| Formula | Symmetry | System | Functional | Remark | γ_surf [J/m²] |
|---|---|---|---|---|---|
| (C2SF7)(AsF6) | P21/c | (101) surface | r²SCAN+rVV10 | perhaps lowered by a distortion | 0.1 |
| Ag₃Sb | Pmmn | (012) face | DFT (r2SCAN) | - | 0.6 |
| Ni₂PdSe₂ | I4/mmm | (100) face | DFT (r2SCAN) | - | 0.8 |
| MgRu₂O₆ | P4₂/mnm | (210) face | DFT (r2SCAN) | - | 1.3 |
| MgHf₅N₆ | C2/m | (131) face | DFT (r2SCAN) | - | 1.6 |
| NbCrSi | P-62m | (10-11) face | DFT (r2SCAN) | - | 2.5 |
| BaRh₂Ga₂ | I4/mmm | (001) face | DFT (r2SCAN) | - | 0.8 |
| Cd2B2O5 | P-1 | (10-1) surface | DFT (r2SCAN) | - | 0.6 |
| LiSi₂N₃ | Cmc2₁ | (110) face | DFT (r2SCAN) | - | 1.9 |
| CdHfO3 | R-3 | (10-17) surface | DFT (r2SCAN) | - | 0.9 |
| beta-MnS | F-43m | (110) face | r²SCAN+rVV10 | - | 0.8 |
| Cu2SiSeS2 | Imm2 | (121) surface | DFT (r2SCAN) | may be polar | 0.5 |